DFT results

1. ZnS (No. 180): derived from AMSET without the carriers' screening of phonons (r2SCAN's bands fitted to HSE06's, with spin-orbit coupling), and from the phonons' Boltzmann equation (r2SCAN+rVV10) peak n-type ZT at 600 K with the lattice thermal conductivity scaled from 300 K 0.053
2. Zn2MgS3 (No. 36): derived from AMSET without the carriers' screening of phonons (r2SCAN's bands fitted to HSE06's, with spin-orbit coupling), and from the phonons' Boltzmann equation (r2SCAN+rVV10) peak n-type ZT at 600 K with the lattice thermal conductivity scaled from 300 K 0.027
3. RhLaTeO6 (No. 163): derived from AMSET without the carriers' screening of phonons (r2SCAN's bands fitted to HSE06's, with spin-orbit coupling), and from the phonons' Boltzmann equation (r2SCAN+rVV10) peak n-type ZT at 600 K with the lattice thermal conductivity scaled from 300 K 0.0393
4. Li2GeSe3 (Cmc21): derived from AMSET without the carriers' screening of phonons (r2SCAN's bands fitted to HSE06's, with spin-orbit coupling), and from the phonons' Boltzmann equation (r2SCAN) peak n-type ZT at 600 K with the lattice thermal conductivity scaled from 300 K 0.232
5. kesterite ZnAg2GeS4 (No. 82): derived from AMSET without the carriers' screening of phonons (r2SCAN's bands fitted to HSE06's, with spin-orbit coupling), and from the phonons' Boltzmann equation (r2SCAN) peak n-type ZT at 600 K with the lattice thermal conductivity scaled from 300 K 0.51
6. ScCuBaTe3 (No. 63): derived from AMSET without the carriers' screening of phonons (r2SCAN's bands fitted to HSE06's, with spin-orbit coupling), and from the phonons' Boltzmann equation (r2SCAN+rVV10) peak n-type ZT at 600 K with the lattice thermal conductivity scaled from 300 K 0.271
7. BaHfN2 (P4/nmm): derived from AMSET without the carriers' screening of phonons (r2SCAN's bands fitted to HSE06's, with spin-orbit coupling), and from the phonons' Boltzmann equation (r2SCAN) peak n-type ZT at 600 K with the lattice thermal conductivity scaled from 300 K 0.098
8. HgMg3Te4 (No. 121), temperature: 600, bands: hse06, carriers: electrons, doping: 19: derived from AMSET without the carriers' screening of phonons (r2SCAN's bands fitted to HSE06's, with spin-orbit coupling), and from the phonons' Boltzmann equation (r2SCAN+rVV10) peak n-type ZT at 600 K with the lattice thermal conductivity scaled from 300 K 0.188
9. InBi3S6 (No. 160): derived from AMSET without the carriers' screening of phonons (r2SCAN's bands fitted to HSE06's, with spin-orbit coupling), and from the phonons' Boltzmann equation (r2SCAN+rVV10) peak n-type ZT at 600 K with the lattice thermal conductivity scaled from 300 K 0.2
10. ZnNa2S2 (No. 72): derived from AMSET without the carriers' screening of phonons (r2SCAN's bands fitted to HSE06's, with spin-orbit coupling), and from the phonons' Boltzmann equation (r2SCAN) peak n-type ZT at 600 K with the lattice thermal conductivity scaled from 300 K 0.1263
11. GaMg2CuSe4 (No. 82), temperature: 300: derived from AMSET without the carriers' screening of phonons (r2SCAN's bands fitted to HSE06's, with spin-orbit coupling), and from the phonons' Boltzmann equation (r2SCAN) peak n-type ZT at 600 K with the lattice thermal conductivity scaled from 300 K 0.086
12. Zn4CdSe4S (No. 82), temperature: 300: derived from AMSET without the carriers' screening of phonons (r2SCAN's bands fitted to HSE06's, with spin-orbit coupling), and from the phonons' Boltzmann equation (r2SCAN) peak n-type ZT at 600 K with the lattice thermal conductivity scaled from 300 K 0.065
13. SnS2 (No. 227): derived from AMSET without the carriers' screening of phonons (r2SCAN's bands fitted to HSE06's, with spin-orbit coupling), and from the phonons' Boltzmann equation (r2SCAN) peak n-type ZT at 600 K with the lattice thermal conductivity scaled from 300 K 0.168
14. GaSc3S6 (No. 146): derived from AMSET without the carriers' screening of phonons (r2SCAN's bands fitted to HSE06's, with spin-orbit coupling), and from the phonons' Boltzmann equation (r2SCAN) peak n-type ZT at 600 K with the lattice thermal conductivity scaled from 300 K 0.506
15. Bi2SeS2 (No. 166): derived from AMSET without the carriers' screening of phonons (r2SCAN's bands fitted to HSE06's, with spin-orbit coupling), and from the phonons' Boltzmann equation (r2SCAN+rVV10) peak n-type ZT at 600 K with the lattice thermal conductivity scaled from 300 K 0.196
16. InSbSe3 (No. 11): derived from AMSET without the carriers' screening of phonons (r2SCAN's bands fitted to HSE06's, with spin-orbit coupling), and from the phonons' Boltzmann equation (r2SCAN+rVV10) peak n-type ZT at 600 K with the lattice thermal conductivity scaled from 300 K 0.458
17. InRbTe2 (No. 140): derived from AMSET without the carriers' screening of phonons (r2SCAN's bands fitted to HSE06's, with spin-orbit coupling), and from the phonons' Boltzmann equation (r2SCAN+rVV10) peak n-type ZT at 600 K with the lattice thermal conductivity scaled from 300 K 0.43
18. Al2SiTe (No. 122): derived from AMSET without the carriers' screening of phonons (r2SCAN's bands fitted to HSE06's, with spin-orbit coupling), and from the phonons' Boltzmann equation (r2SCAN) peak n-type ZT at 600 K with the lattice thermal conductivity scaled from 300 K 0.2